First-principles data

transition-state theory on optB88-vdW//r2SCAN+rVV10 run on amorphous SiO2 with 4.1 OH per nm², bis(cyclopentadienyl)dimethylhafnium adsorbed on a full inhibitor layer of bis(dimethylamino)dimethylsilane (bound by SiMe2(NMe2)2 + H* → SiC4H12N* + C2H7N; 2.1 per nm²), 1.45 nm² cell, gas at 10 Pa (remark: not checked against measurements; one patch of a glass that a learned potential made; the slab has a lower form; with estimated vibrations) finished: log10 θeq of the intact molecule at 250 °C, neglecting reactions = -3.7